formula & case & theory & remark & result \\
\hline
hydroxylated wurtzite ZnO(0001), OH_br density = 5.6 nm⁻² (br = bridging) & reaction O-H* + O-Zn(OH)* → (O)2Zn* + H2O (condensation; following O-H* + ZnMe2 → O-ZnMe* + CH4 and then O-ZnMe* + H2O → O-Zn(OH)* + CH4; the grafted Zn is bonded to one O and one OH of the surface), 1.08 nm² cell & RPBE//r2SCAN+rVV10 & not checked against measurements; the polar slab has an unscreened field & reaction energy (to the separated products, at the best site found) 1.31 eV \\
free-standing (112) slab of tetragonal (P42/nmc) Hf$_{0.5}$Zr$_{0.5}$O$_2$ with 8 cation layers & indexed on a 3.6 × 3.6 × 5.2 Å cell, Hf and Zr in alternate planes, with 5 H2O taken up on each face per 37 Å² cell & LDA on r2SCAN+rVV10 geometries & the same calculation in r2SCAN+rVV10 missed its lab check; it may have no barrier to the lower form; only metastable & surface energy (mean of both faces, relative to the crystal and free H2O at 0 K) -1.45 J/m2 \\
Si(100)-2×1 fully covered by Br-Si-Si-Br dimers & one impact of a neutral 25 eV He atom, incident along the normal, aimed at a point 0.1 Å from the highest Si atom, on a line that passes 0.77 Å from Br 2.1 Å above the top and 0.10 Å from Si at the top, slab at 0 K, depths below the host's highest atom, negative above it & r2SCAN molecular dynamics & one trajectory, not a mean & kinetic energy of the slab (at 144.7 fs) 3.17 eV \\
unpassivated germanium (100) in the p(2×2) tilted-dimer structure & C atom (in C4H10AlO; bonded to 3 H and C; one of 2 alike) of the adsorbed product of the step AlMe2(OiPr) → AlMe(OiPr)* + Me*, coverage 0.78 per nm² & r2SCAN+rVV10 & the product may have lower forms & bond length C-H 1.09 Å; bond length C-C 1.51 Å; height above the adsorbate-free surface's top heavy atom 2.3 Å \\
oxygen vacancy after H addition in the near-interface region of Al$_2$O$_3$ (amorphous) on In$_2$O$_3$(001) (bixbyite) & 5.2 Å into the amorphous Al2O3 from interface 1 & HSE06 hybrid DFT & one site in one model; one charge is only metastable; the passivant doesn't stay bonded at the defect; the defect moves or rebonds away from this site; includes a wider rearrangement of the stack; its depth differs with its charge; this method missed its lab check & transition level above valence band of bixbyite In2O3 (+3/+2) 6.09 eV \\
4H-SiC(000$\bar{1}$) slab whose top-layer C atoms are each capped with a single F & etch step (*Si)3CF + H(g) → (*Si)2CHF + *Si• (H• breaking the C-Si back bond, from the C side), 0.98 nm² cell & r2SCAN+rVV10 & not checked against measurements; on the hexagonally stacked one of this polytype's two terraces & adsorption energy before reaction (negative if bound) -0.04 eV; reaction energy (from the separated reactants to the product) -0.07 eV; reaction energy (from the separated reactants to the product, at the best site found) -0.45 eV \\
the reaction CH3CH2OH* → CH2CH2OH* + H* on Ru(0001) precovered with 2.9 CH2CHCH2 per nm² & 1.02 nm² cell & optB88-vdW//rev-vdW-DF2 & the same calculation in rev-vdW-DF2 missed its lab check on clean surfaces' barriers; it binds differently on the clean surface & energy of the transition state less that on the clean surface, both relative to the gas 0.44 eV \\
fluorinated (001) surface of monoclinic HfO$_2$ with a bridging F coverage of 7.6 nm⁻² & surface Hf atom (bonded to 4 O and 2 F, and to Cl of the adsorbate; 0.9 Å below the adsorbate-free surface's top heavy atom) beside reacted HCl (split into Cl (on Hf) and H (on O)), coverage 0.95 per nm² & PBEsol ΔSCF on r2SCAN+rVV10 geometries & its lab check passed, but had no case like this; one of several forms of this termination; the surface is metastable, as it has a lower form; other products may be lower; less sure for a transition metal in a compound & core-level Hf 4f7/2 binding-energy shift (relative to the substrate's own line) 0.46 eV \\